DFT results

## GaN(0001)-(2×2)-Ga_ad, clean surface, neutral Ca atom on Ga's site, 1.05 nm² cell
r2SCAN+rVV10 results
remark: includes a rearrangement of the surface; the polar slab has an unscreened field
mean length of the Ca atom's bonds to the host (in the top atomic layer (a site that bears an adatom)): 2.57 Å
mean length of the Ca atom's bonds to the host (in the top atomic layer (a threefold site)): 2.33 Å
mean length of the Ca atom's bonds to the host (in the third atomic layer): 2.26 Å
mean length of the Ca atom's bonds to the host (in the fifth atomic layer): 2.25 Å